naldrettite (Pd2Sb): calculated and measured properties

Density: expt.: 10.694 g/cm³ (naldrettite, calculated from X-ray cell) | calculated: DFT-PBEsol 10.82 g/cm³; r2SCAN+rVV10 10.69 g/cm³; DFT-r2SCAN 10.53 g/cm³; DFT (LDA) 11.09 g/cm³